Simulation summary

[scalar-relativistic ωB97M-V] isolated neutral Sr–Sn atom pair, spin-polarized (unrestricted), lowest state found (remark: unlike r2SCAN's): net number of unpaired electrons at 0.7 Å = 0.00, net number of unpaired electrons at 2.2 Å = 0.00
[scalar-relativistic LDA] isolated neutral S–Ru atom pair, spin-polarized (unrestricted), lowest state found (remark: unlike r2SCAN's): net number of unpaired electrons at 1.2 Å = 0.00, net number of unpaired electrons at 1.6 Å = 0.00
[scalar-relativistic Hartree-Fock] isolated neutral V–Lu atom pair, spin-polarized (unrestricted), lowest state found (remark: unlike r2SCAN's): net number of unpaired electrons at 1.2 Å = 4, net number of unpaired electrons at 1.3 Å = 4, net number of unpaired electrons at 1.4 Å = 4, net number of unpaired electrons at 1.5 Å = 6, net number of unpaired electrons at 1.6 Å = 6, net number of unpaired electrons at 1.8 Å = 6
[scalar-relativistic r2SCAN] isolated neutral Zn–Sb atom pair, spin-polarized (unrestricted), lowest state found: net number of unpaired electrons at 2.4 Å = 3, net number of unpaired electrons at 2.6 Å = 3
[scalar-relativistic LDA] isolated neutral Ca–Cr atom pair, spin-polarized (unrestricted), lowest state found (remark: unlike r2SCAN's): net number of unpaired electrons at 1.6 Å = 2, net number of unpaired electrons at 2.2 Å = 4
[scalar-relativistic ωB97M-V] isolated neutral Mo–Ba atom pair, spin-polarized (unrestricted), lowest state found (remark: unlike r2SCAN's): net number of unpaired electrons at 2.2 Å = 2
[scalar-relativistic r2SCAN] isolated neutral Sn–Hf atom pair, spin-polarized (unrestricted), lowest state found: net number of unpaired electrons at 0.4 Å = 0.00, net number of unpaired electrons at 0.45 Å = 0.00, net number of unpaired electrons at 0.5 Å = 2, net number of unpaired electrons at 0.6 Å = 2, net number of unpaired electrons at 0.7 Å = 2, net number of unpaired electrons at 0.8 Å = 2
[scalar-relativistic PBE0] isolated neutral Ca–Ta atom pair, spin-polarized (unrestricted), lowest state found (remark: unlike r2SCAN's): net number of unpaired electrons at 1.8 Å = 1
[scalar-relativistic r2SCAN] isolated neutral Kr–Ba atom pair, spin-polarized (unrestricted), lowest state found (remark: spin-contaminated, so the true ground state's may differ): net number of unpaired electrons at 1.3 Å = 0.00, net number of unpaired electrons at 1.4 Å = 2
[scalar-relativistic MP2] isolated neutral Sb–Lu atom pair, spin-polarized (unrestricted), lowest state found (remark: unlike r2SCAN's): net number of unpaired electrons at 1.3 Å = 0.00, net number of unpaired electrons at 1.4 Å = 0.00
[scalar-relativistic r2SCAN] isolated neutral Ti–W atom pair, spin-polarized (unrestricted), lowest state found (remark: spin-contaminated, so the true ground state's may differ): net number of unpaired electrons at 1.8 Å = 0.00
[scalar-relativistic r2SCAN] an isolated pair of neutral S and Au atoms, lowest electronic state found, spin-unrestricted: net number of unpaired electrons at 1.3 Å = 1, net number of unpaired electrons at 1.4 Å = 1, net number of unpaired electrons at 1.5 Å = 1, net number of unpaired electrons at 1.6 Å = 1, net number of unpaired electrons at 1.8 Å = 1, net number of unpaired electrons at 2 Å = 1
[scalar-relativistic MP2] isolated neutral Ca–Ba atom pair, spin-polarized (unrestricted), lowest state found (remark: less sure, as one determinant describes the pair poorly; unlike r2SCAN's): net number of unpaired electrons at 3 Å = 0.00, net number of unpaired electrons at 3.25 Å = 0.00
[scalar-relativistic r2SCAN] isolated neutral Zr–La atom pair, spin-polarized (unrestricted), lowest state found: net number of unpaired electrons at 0.8 Å = 1, net number of unpaired electrons at 0.9 Å = 1, net number of unpaired electrons at 1 Å = 1, net number of unpaired electrons at 1.1 Å = 1, net number of unpaired electrons at 1.2 Å = 3, net number of unpaired electrons at 1.3 Å = 3
[scalar-relativistic r2SCAN] an isolated pair of neutral Na and Fe atoms, lowest electronic state found, spin-unrestricted: net number of unpaired electrons at 1.6 Å = 3, net number of unpaired electrons at 1.8 Å = 3, net number of unpaired electrons at 2 Å = 3
[scalar-relativistic ωB97M-V] isolated neutral Zr–Tl atom pair, spin-polarized (unrestricted), lowest state found (remark: unlike r2SCAN's): net number of unpaired electrons at 2.2 Å = 1, net number of unpaired electrons at 2.6 Å = 3